{"compound": "cubic Na3SbSe4", "space_group": "I-43m, No. 217", "method": "HSEsol", "electronic dielectric constant": 5.24, "min. optical phonon freq. (Γ point) [cm⁻¹]": 60, "highest zone-centre vibrational frequency including the LO shift [cm⁻¹]": 276}
{"compound": "chalcopyrite AlLiTe2", "method": "r²SCANh", "electronic dielectric constant": 5.40, "min. optical phonon freq. (Γ point) [cm⁻¹]": 55, "highest zone-centre vibrational frequency including the LO shift [cm⁻¹]": 356}
{"compound": "Mg2CdZnO4", "space_group": "I-42m", "method": "B3LYP", "electronic dielectric constant": 3.38, "min. optical phonon freq. (Γ point) [cm⁻¹]": 133, "highest zone-centre vibrational frequency including the LO shift [cm⁻¹]": 626}
{"compound": "monoclinic Gd2O3", "measured": "Gd2O3 (Ia-3): electronic permittivity = 4.41 (square of refractive index)", "method": "HSE06, on the structure from r²SCAN", "electronic dielectric constant": 4.05}
{"compound": "rhombohedral InYTe2", "space_group": "R-3m, No. 166", "method": "HSE06", "electronic dielectric constant": 9.48, "min. optical phonon freq. (Γ point) [cm⁻¹]": 49, "highest zone-centre vibrational frequency including the LO shift [cm⁻¹]": 194}
{"compound": "Ba2SrTi2O7", "space_group": "I4/mmm", "method": "HSE06", "electronic dielectric constant": 4.58, "min. optical phonon freq. (Γ point) [cm⁻¹]": -123, "highest zone-centre vibrational frequency including the LO shift [cm⁻¹]": 764}
{"compound": "ScAlCO", "space_group": "P63mc", "method": "HSE06", "electronic dielectric constant": 6.39, "min. optical phonon freq. (Γ point) [cm⁻¹]": 130, "highest zone-centre vibrational frequency including the LO shift [cm⁻¹]": 834}
{"compound": "orthorhombic TaLu3O7", "space_group": "C222_1, No. 20", "method": "r²SCANh", "electronic dielectric constant": 4.09, "min. optical phonon freq. (Γ point) [cm⁻¹]": 67, "highest zone-centre vibrational frequency including the LO shift [cm⁻¹]": 927}
{"compound": "β-TaON", "space_group": "P21/c", "method": "r²SCANh", "electronic dielectric constant": 7.36, "min. optical phonon freq. (Γ point) [cm⁻¹]": 132, "highest zone-centre vibrational frequency including the LO shift [cm⁻¹]": 860}
{"compound": "monoclinic Al2GaSb3", "space_group": "Cc, No. 9", "method": "r²SCANh", "electronic dielectric constant": 10.83, "min. optical phonon freq. (Γ point) [cm⁻¹]": 51, "highest zone-centre vibrational frequency including the LO shift [cm⁻¹]": 331}
{"compound": "tetragonal Tl2SeCl4", "space_group": "P4/mmm, No. 123", "method": "HSEsol", "electronic dielectric constant": 3.85, "min. optical phonon freq. (Γ point) [cm⁻¹]": 16, "highest zone-centre vibrational frequency including the LO shift [cm⁻¹]": 273}
{"compound": "Pb2Ti3O8", "space_group": "Cm", "method": "r²SCAN", "electronic dielectric constant": 6.36, "min. optical phonon freq. (Γ point) [cm⁻¹]": 52, "highest zone-centre vibrational frequency including the LO shift [cm⁻¹]": 784, "lowest IR-active phonon frequency [cm⁻¹]": 52, "zero-frequency birefringence": 5.01}
{"compound": "Li4Ta3NbO12", "space_group": "R3", "method": "HSE06", "electronic dielectric constant": 4.39, "min. optical phonon freq. (Γ point) [cm⁻¹]": 120, "highest zone-centre vibrational frequency including the LO shift [cm⁻¹]": 929}
{"compound": "ScGaO3", "space_group": "P63cm", "method": "r²SCAN", "electronic dielectric constant": 4.17, "min. optical phonon freq. [cm⁻¹]": 115, "highest zone-centre vibrational frequency including the LO shift [cm⁻¹]": 734, "1/ε_∞ − 1/ε_0": 0.1724}
{"compound": "monoclinic SnZrO4", "space_group": "P2/c, No. 13", "method": "r²SCAN", "electronic dielectric constant": 4.38, "min. optical phonon freq. [cm⁻¹]": 134, "highest zone-centre vibrational frequency including the LO shift [cm⁻¹]": 753, "greatest of the three principal refractive indices": 2.13, "max. principal BEC of Zr [e]": 5.99}
{"compound": "chalcopyrite AlAgTe2", "method": "B3LYP", "electronic dielectric constant": 7.01, "min. optical phonon freq. (Γ point) [cm⁻¹]": 36, "highest zone-centre vibrational frequency including the LO shift [cm⁻¹]": 319}